Computed values

Task: estimate the r²SCAN+rVV10 result for Ca5IBr4F5 (space group No. 85).
Answer: magnetic moment 0.00 μB per atom

Q: What does r²SCAN+rVV10 give for ordered K0.5Na0.5Cu3S2 (space group No. 12)?
A: The magnetic moment is 0.00 μB per atom.

Q: What does DFT-PBEsol give for PrAu3In2 (space group No. 194) (remark: 4f moments left out)?
A: The magnetic moment is 0.00 μB per atom.

Task: estimate the DFT-PBEsol result for Sc3Nb4C3N4 (space group No. 166).
Answer: magnetic moment 0.00 μB per atom

Task: estimate the DFT (r2SCAN) result for LiNi2Si (space group Fm-3m).
Answer: magnetic moment 0.00 μB per atom

Task: estimate the DFT (r2SCAN) result for Ti3Nb2N4 (space group No. 164).
Answer: magnetic moment 0.00 μB per atom

Q: What does DFT (r2SCAN) give for NaBiSe2 (space group No. 166)?
A: The magnetic moment is 0.00 μB per atom.

Q: What does DFT (r2SCAN) give for Fe6As4O15 (space group No. 2)?
A: The magnetic moment is 0.00 μB per atom.